First-principles data

1. wurtzite AlN (P63mc), Ga on Al's site next to a vacancy of N, charge -2, spin 1/2, about Cs symmetry: PBEsol on HSE06 geometries net spin on all the Al atoms 0.65 electrons, net spin on all the Ga atoms 0.05 electrons, net spin on all the N atoms 0.30 electrons